When the band of the Si-O stretch of O bonded to Si and Zn (one mode per cell) at the reacting site after the step Zn-O-H* + Hf(NMe2)4 → Zn-O-Hf(NMe2)3* + HNMe2 (earlier: ZnMe2 binds at O-H and loses Me as CH4, then H2O replaces the grafted group's Me with OH, releasing CH4) on low-cristobalite SiO$_2$(101) (single-silanol coverage: 4.9 nm⁻²) (1.6 nm² cell) is calculated with r2SCAN+rVV10 (remark: such values missed their lab check in r2SCAN+rVV10; the product may have lower forms), the band position (harmonic approximation) is 1090 cm-1 and the harmonic frequency with H replaced by D is 1088 cm-1.